Simulation summary

crystal & case & method & remark & ⁹¹Zr nuclear quadrupole coupling constant (NQCC) [MHz] & η \\
\hline
baddeleyite (zirconia) & native zirconium interstitial (Zr_i), charge -1, spin 1/2, about C1 symmetry, nucleus: Zr with 6 O at 2.13 to 2.48 Å and 2 Zr at 2.63 to 2.67 Å, part of the defect, 2.67 Å from the atom with the most spin & HSE06 & not checked against measurements & -56.7 & 0.63 \\